| compound | system | method | shortest Ga–Cl bond [Å] | longest Ga–Cl bond [Å] | distance from adsorbate Ga to the bonded surface O atom [Å] | height along the surface normal, measured from the adsorbate-free slab's topmost heavy atom [Å] |
|---|---|---|---|---|---|---|
| alpha-quartz SiO2(0001) bearing 9.7 geminal silanol groups per square nanometer | Ga atom (bonded to 3 Cl, and to O of the surface) of intact adsorbed GaCl3, surface concentration Γ = 0.70 nm⁻² | r2SCAN+rVV10 | 2.13 | 2.17 | 1.99 | 1.8 |